orthorhombic La3CuGe3 (Imm2, no. 44), biaxially strained by -3% in the (001) plane, cell otherwise fixed by DFT-PBEsol => lowest optical phonon frequency at Γ (imaginary shown as negative) 53.36 cm⁻¹